Q: What does transition-state theory on HSE06-D3(BJ)//r2SCAN+rVV10 give for the reaction O-H* + Mo(NMe2)4 → O-Mo(NMe2)3* + HNMe2 (Mo(NMe2)4 = tetrakis(dimethylamido)molybdenum) on SiOCH, modeled as methylated amorphous SiO2 with 2.8 Si-CH3 and 1.4 OH per nm² (surface cell area 1.45 nm², p = 10 Pa) (remark: r2SCAN+rVV10 missed its lab check on sticking probabilities; one patch of a glass that a learned potential made; the slab may have a lower form)?
A: The Arrhenius parameter Ea for the rate constant from the adsorbed state at 250 °C is 0.09 eV, the log10 of the surface reaction rate constant relative to the adsorbed state, k in s⁻¹, T = 250 °C is 11.2 and the log10 of the reaction probability at 250 °C is 0.0.